Calculated properties

Within r2SCAN, the (11-21) surface of BaMgO2 (P3121) is found to have a surface formation energy of 1.09 J/m^2.
A (3-1-24) slab of IrCo3Ge3Sb6Te3 (R-3, no. 148) (non-spin-polarized) was studied in r2SCAN, where its surface formation energy equals 0.90 J/m^2.
The (131) surface of CsPrCoS3 (Cmcm) was studied in r2SCAN+rVV10 (remark: perhaps lowered by a distortion), where its surface formation energy equals 0.58 J/m^2.
The (110) surface of CaInSe2 (Fd-3m) was studied in r2SCAN+rVV10, where its surface formation energy equals 0.39 J/m^2.
The (20-21) surface of YAs (P-6m2) was studied in r2SCAN, where its surface formation energy equals 1.04 J/m^2.
A (001) slab of Al5Ti (P2/m, no. 10) was studied in r2SCAN, where its surface formation energy equals 1.09 J/m^2.
A (001) slab of Zr12O23 (P1, no. 1) was studied in r2SCAN, where its surface formation energy equals 1.33 J/m^2.
Within r2SCAN, the (112) surface of Tc5BeSi2 (I4/mcm) is found to have a surface formation energy of 2.55 J/m^2.